First-principles data

formula, case, theory, remark, energy change on reactant adsorption (adsorbed minus separated) [eV], energy of the separated products relative to the separated reactants [eV], "ΔE (separated reactants → adsorbed products, before desorption) [eV]", desorption energy of the gas-phase product [eV]
OH-terminated α-cristobalite SiO2(101) with 4.9 OH nm⁻² as single silanols, "reaction Mg-O-H* + LaCp3 → Mg-O-La(C5H5)2* + CpH (next cycle's ligand exchange; following O-H* + MgCp2 → O-Mg(C5H5)* + CpH and then O-Mg(C5H5)* + H2O → O-Mg(OH)* + CpH; the grafted Mg is bonded to two O and one OH of the surface), 1.63 nm² cell", r2SCAN+rVV10, not checked against measurements; the reference surface relaxed to a lower form; the starting fragment isn't quite the equation's, -1.46, -1.08, -1.47, 0.39